Computed values

formula & space group & case & method & remark & result \\
\hline
(B, Y) co-doped layered hexagonal AlN with 16.7% B and 16.7% Y on the cation sites, layers held flat & - & unstressed, disorder represented by a single Al$_{32}$B$_{8}$Y$_{8}$N$_{48}$ quasirandom cell & r²SCAN+rVV10 & - & volume per cation site 22.10 Å^3; axial ratio 1.340 \\
amorphous SiO$_{2}$ with a surface OH density of 4.1 nm⁻² & - & band of the O-H stretch of hydrogen-bonded OH bonded to Si (the higher in wavenumber of 2 such; 2 modes per cell) at the reacting site after the step O-H* + SiMe3Cl → O-SiMe3* + HCl, computational cell 1.5 nm² in area & rev-vdW-DF2 & such values missed their lab check in r2SCAN+rVV10; one small patch, and a learned potential made the glass; the product may have lower forms & harmonic band position averaged over modes with intensities as weights 3440 cm-1 \\
gaseous PtBr & - & name: platinum monobromide & binary-encounter-Bethe (BEB) theory on Hartree-Fock orbitals with an ωB97M-V threshold & not checked against measurements; its ionization threshold is unsure; Hartree-Fock's electronic state may differ from DFT's & maximum total EI cross section 10.8 Å²; electron ionization (EI) cross-section peak energy 65 eV \\
oxygen vacancy in amorphous In–Ga–Zn–O (In:Ga:Zn = 3:1:2) & - & simulation cell of 168 atoms, sample ID 2 & DD-PBE0 & a learned potential made the glass; not checked against measurements & activation energy for long-range migration out of the deepest trap site, charge +2 1.43 eV \\
a-Si$_{3}$N$_{4}$ with an areal density of 4.3 per nm² for NH$_{2}$ and 4.3 per nm² for NH & - & tricarbonyl(trimethylenemethane)ruthenium adsorbed on a full inhibitor layer of trichloro(propyl)silane (bound by Si(nPr)Cl3 + H* → SiC3H7Cl2* + HCl; 2.6 per nm²), less one molecule per cell,, 1.16 nm² of surface per supercell & optB88-vdW//r²SCAN+rVV10 & not checked against measurements; one patch of a glass that a learned potential made; the slab has a lower form & ΔE$_{ads}$ for the molecularly adsorbed state (negative = stable) -0.66 eV \\
reaction of adsorbed NH$_{3}$ with adsorbed Cl to form adsorbed NH$_{2}$ and adsorbed HCl on the Si-terminated (10$\bar{1}$2) facet of TaSi$_{2}$ & - & - & optB88-vdW//rev-vdW-DF2 & not checked against measurements & reaction energy at infinite separation of the adsorbed species 0.72 eV \\
TiNI$_{3}$* → TiNI$_{2}$* + I* on N/Ti-terminated TiN(100) & - & - & rev-vdW-DF2 & this method puts whole depositions too far uphill & reaction energy at infinite separation of the adsorbed species 0.10 eV \\
an O vacancy in amorphous InGaZnO4 (cooled at 3 K/ps) & - & 168-atom sample no. 4 & HSE06 (relaxed in HSE06) + transition-state theory with r²SCAN prefactors & a learned potential made the glass; not checked against measurements & log10 of the defect diffusion coefficient in cm²/s at 300 °C, with the Fermi level at the CBM and trapping at charge 0 -19.0 \\
a free-standing (110) film of 6 cation layers cut from tetragonal (P42/nmc) Hf0.5Zr0.5O2 & - & indexed on a 3.6 × 3.6 × 5.2 Å cell, Hf and Zr in alternate planes, with 2 × (O replaced by NH) on each face per 26 Å² cell & PBEsol on r²SCAN+rVV10 geometries & not checked against measurements & E$_{rel}$ of the parent crystal (reference: bulk monoclinic P21/c) 106.6 meV per cation \\
conversion of the ring species cyclo[CH(O)CH$_{2}$CHCHCHCHCH$_{2}$CH]* to cyclo[C(O)CH$_{2}$CHCHCHCHCH$_{2}$CH]* with release of H* onto Cu(111) & - & - & harmonic transition-state theory on RPBE//rev-vdW-DF2 & - & log10 of the forward rate constant in s⁻¹ at 200 °C 7.8; log10 of the forward rate constant in s⁻¹ at 300 °C 8.9; log10 of the forward rate constant in s⁻¹ at 400 °C 9.7; log10 of the reverse rate coefficient in s⁻¹ per surface site at 300 °C, for unit coverages of the reacting species 4.5 \\
zinc-blende boron phosphide & F$\bar{4}$3m, No. 216 & Si-on-B substitution (Si$_\text{B}$), net charge +1 per defect, number density 1 x 10^20/cm^3, scattering by free charge carriers excluded & PBEsol (partly with r²SCAN force constants) + T-matrix and Boltzmann transport & the same calculation in r2SCAN missed its lab check on dopants that give free carriers & lattice thermal conductivity at 300 K with a boundary scattering length of 20 nm 28.1 W m-1 K-1; lattice thermal conductivity at 300 K with a boundary scattering length of 100 nm 69.3 W m-1 K-1; lattice thermal conductivity at 300 K with a boundary scattering length of 1000 nm 150 W m-1 K-1 \\
hydrogenated amorphous silicon carbonitride (SiCN:H) with 39% H (modelled as Si36N22C28H54) & - & reaction Si-C + H2 → Si-H + H-C of one molecule with one Si-C bond, at one 1.85 Å bond picked as typical, with the attacked Si bonded to 1 H, 1 N and 2 C, and the leaving C to 1 H and 3 Si at angles of 106°, 110° and 116° to the bond & r²SCAN on r²SCAN+rVV10 geometries & not checked against measurements; the glass is a bond-switching model & energy of the unreacted molecule adjacent to the bond vs. the isolated molecule and guest-free glass -0.01 eV \\